Calculated properties

At the optB88-vdW//r2SCAN+rVV10 level, dichlorobis(cyclopentadienyl)hafnium adsorbed on a full inhibitor layer of aniline (bound by aniline + OH* → C6H6N* + H2O; 4.2 per nm²), less one molecule per cell, on a-HfO2 (6.7 OH/nm²) (slab cell with a surface area of 1.19 nm²) (remark: not checked against measurements; one patch of a glass that a learned potential made) shows a molecular adsorption energy (negative if bound) of -1.11 eV.